Computed values

* Mg$_3$Sn$_5$O$_8$ (Cmm2, #35), freestanding sheet, 1 layer: HLE17 computed E$_g$^dir 3.056 eV
* Cd$_2$ZnSeTe$_2$(100) slab (Cmc2$_1$, #36), 6.6 Å film: GGA-PBEsol electron affinity 3.83 eV
* Zr$_5$C$_2$N$_3$ (I4/mmm, #139): SOGGA N(E) within ~0.2 eV of E$_F$ 0.276 states/eV per atom
* Fe$_4$Pd$_4$Ni(001) slab (I4/mmm, #139), 7.2 Å film: r²SCAN magnetic moment 1.64 μB/atom
* Hf$_2$TaS$_4$Se$_2$ (P$\bar{3}$m1, #164), $\mathrm{Sb_{S}}$ (site 2 of 2), 1 in 16: DFT-LDA (remark: doubtful: it includes the strain energy of another functional's geometry) substitutional energy 3.25 eV
* beta-molybdenum digermanide, $\mathrm{Sn_{Ge}}$, 1 in 18: HSE12 N(E) within ~0.4 eV of E$_F$ 0.077 states/eV per atom
* TiNbVSn (F$\bar{4}$3m, #216), $\mathrm{Nb_{V}}$[0], 32-atom cell: BEEF-vdW (remark: doubtful: the moment doesn't fit the electron count, so bands are partly filled on this k-mesh) total spin moment m$_s$ of the cell 0.642 μ_B, largest atomic spin magnetic moment 1.094 μ_B
* Pd5Ni2 (I4/mmm): r²SCAN N(E) within ~0.4 eV of E$_F$ 1.221 states/eV per atom, spin polarization around the Fermi energy -41.83 %, largest atomic spin magnetic moment 0.851 μ_B
* UNi$_2$As$_2$(100) slab (P4/nmm, #129), 4.1 Å film: BEEF-vdW N(E) within ~0.2 eV of E$_F$ 1.305 states/eV per atom, spin polarization around the Fermi energy 48.95 %, largest atomic spin magnetic moment 2.054 μ_B
* NiAu$_4$Cu$_5$(101) slab (P4/mmm, #123), 11.0 Å film: BEEF-vdW E$_{vac}$ − E$_F$ 5.01 eV
* As$_8$Se$_3$ (R$\bar{3}$m, #166), $\mathrm{Br_{Se}}$ (6-fold site), 1 in 12: r²SCAN+D3(BJ) (remark: doubtful: this method may have relaxed the cell to another structure than the given one) N(E) within ~0.4 eV of E$_F$ 0.129 states/eV per atom
* TaNi(001) slab (P4/nmm, #129), 11.5 Å film: GGA-PBEsol computed band gap 0.00 eV